Computed values

| Formula | System | Theory | Remark | Result |
|---|---|---|---|---|
| amorphous In2O3 (a-In2O3) | O atom (bonded to 4 In; 2.91 Å from the defect) at interstitial H (charge -1; as H on metal; nearest metals In at 1.9 Å, In at 2.7 Å, In at 2.9 Å, In at 3.1 Å and In at 3.2 Å) | r²SCAN | such values missed their lab check; a learned potential made the glass; usually not the lowest form at this charge | quadrupole coupling C_Q of ¹⁷O 2.36 MHz; field-gradient asymmetry η 0.42 |
| amorphous ternary oxide containing indium and gallium in a mole ratio of 1 to 1 | O atom (bonded to 3 In and 1 Ga at 1.94 to 2.38 Å), defect-free, melt-quenched sample 6 | HSE06 on r2SCAN geometries | such values missed their lab check; a learned potential made the glass | quadrupole coupling C_Q of ¹⁷O -2.14 MHz |
| amorphous Ga2O3 (a-Ga2O3) | O atom (bonded to 3 Ga; 2.57 Å from the defect) at interstitial H (charge -1; as a hydroxyl; nearest metals Ga at 2.5 Å, Ga at 2.6 Å, Ga at 2.9 Å, Ga at 3.2 Å and Ga at 3.2 Å) | HSE06 on r2SCAN geometries | such values missed their lab check; a learned potential made the glass; it may ionize in a larger cell; metals trap two of the electrons | quadrupole coupling C_Q of ¹⁷O 5.67 MHz |
| amorphous phase of In-Ga-Zn-O with 5:1:6 cation stoichiometry | O atom (bonded to 2 In and 2 Zn; 3.37 Å from the defect) at an O vacancy (charge +2; the missing O was bonded to 1 In and 2 Zn; nearest metals In at 2.2 Å, Zn at 2.7 Å, Zn at 2.8 Å, Zn at 2.8 Å and Zn at 3.0 Å) | HSE06 on r2SCAN geometries | such values missed their lab check; a learned potential made the glass; includes a lasting rearrangement of the glass | quadrupole coupling C_Q of ¹⁷O 1.83 MHz |
| amorphous phase of In-Ga-Zn-O with 4:1:1 cation stoichiometry | O atom (bonded to 2 In and 1 Zn; 3.20 Å from the defect) at interstitial H (charge +1; as a hydroxyl; nearest metals In at 2.7 Å, Zn at 2.7 Å, Zn at 2.8 Å, In at 2.8 Å and In at 2.9 Å) | LAK on r2SCAN geometries | such values missed their lab check; a learned potential made the glass | quadrupole coupling C_Q of ¹⁷O 4.07 MHz |
| amorphous ternary oxide containing indium and zinc in a mole ratio of 1 to 2 | O atom (bonded to 2 In and 2 Zn; 2.48 Å from the defect) at interstitial H (charge -1; as a hydroxyl; nearest metals Zn at 2.2 Å, In at 2.5 Å, Zn at 2.5 Å, Zn at 2.6 Å and Zn at 2.7 Å) | LAK on r2SCAN geometries | such values missed their lab check; a learned potential made the glass; it may ionize in a larger cell; metals trap two of the electrons, and in HSE06 such forms are almost never as stable as charge +1; includes a lasting rearrangement of the glass | quadrupole coupling C_Q of ¹⁷O 2.87 MHz |
| amorphous phase of In-Ga-Zn-O with 3:2:1 cation stoichiometry | O atom (bonded to 2 In and 2 Ga; 2.43 Å from the defect) at an O vacancy holding two H (charge +2; as one H on metal and a hydroxyl; the missing O was bonded to 2 In and 2 Ga; nearest metals Ga at 1.7 Å, In at 2.3 Å, In at 2.4 Å, Ga at 2.6 Å and In at 3.5 Å) | r²SCAN | such values missed their lab check; a learned potential made the glass | quadrupole coupling C_Q of ¹⁷O -2.12 MHz; field-gradient asymmetry η 0.75 |
| amorphous ternary oxide containing indium and zinc in a mole ratio of 1 to 3 | O atom (bonded to 1 In and 3 Zn; 2.95 Å from the defect) at two interstitial H from a split H2 (charge 0; as one H on metal and a hydroxyl; the metals nearest to either H are Zn at 1.6 Å, Zn at 1.7 Å, Zn at 2.5 Å, Zn at 2.5 Å and In at 2.7 Å) | r²SCAN | such values missed their lab check; a learned potential made the glass; includes a lasting rearrangement of the glass | quadrupole coupling C_Q of ¹⁷O 2.82 MHz; field-gradient asymmetry η 0.11 |
| amorphous ternary oxide containing indium and gallium in a mole ratio of 2 to 1 | O atom (bonded to 3 In; 3.51 Å from the defect) at an O vacancy (charge +2; the missing O was bonded to 3 In; nearest metals In at 1.8 Å, In at 2.1 Å, In at 2.5 Å, In at 3.3 Å and Ga at 3.3 Å) | HSE06 on r2SCAN geometries | such values missed their lab check; a learned potential made the glass; includes a lasting rearrangement of the glass | quadrupole coupling C_Q of ¹⁷O 6.18 MHz |
| amorphous Ga-Zn oxide (Ga:Zn = 2:1) | O atom (bonded to 3 Ga at 1.87 to 1.96 Å), defect-free, quenched sample 4 | r²SCAN | such values missed their lab check; a learned potential made the glass | quadrupole coupling C_Q of ¹⁷O 5.25 MHz; field-gradient asymmetry η 0.14 |
| amorphous ternary oxide containing indium and gallium in a mole ratio of 1 to 5 | O atom (bonded to 2 In and 2 Ga at 1.87 to 2.43 Å), defect-free, melt-quenched sample 7 | r²SCAN | such values missed their lab check; a learned potential made the glass | quadrupole coupling C_Q of ¹⁷O 2.28 MHz; field-gradient asymmetry η 0.67 |
| amorphous ternary oxide containing indium and zinc in a mole ratio of 1 to 5 | O atom (of a hydroxyl; neighbours Zn at 1.97 Å (which has 5 O), Zn at 2.05 Å (5 O), Zn at 2.09 Å (5 O); H at 0.969 Å; 0.97 Å from the defect) at interstitial H (charge +1; as a hydroxyl; nearest metals Zn at 2.4 Å, Zn at 2.5 Å, Zn at 2.5 Å, Zn at 2.6 Å and Zn at 2.6 Å) | r²SCAN | such values missed their lab check; a learned potential made the glass; includes a lasting rearrangement of the glass | quadrupole coupling C_Q of ¹⁷O -6.63 MHz; field-gradient asymmetry η 0.11 |